First-principles data

Q: What does DFT-r2SCAN give for Ag3 F7 Fe1 (space group Cmmm, #65) (remark: not the ground state)?
A: The DOS within ~0.4 eV of E_F is 0.344 states/eV per atom, the spin polarization near E_F is 56.47 % and the max. atomic spin moment m_s is 4.133 μ_B.

Task: estimate the DFT-PBEsol result for a neutral N interstitial in Al2 N2 Ta1 Ti3 (space group P3m1, #156) (32-atom supercell).
Answer: DOS within ~0.4 eV of E_F 0.415 states/eV per atom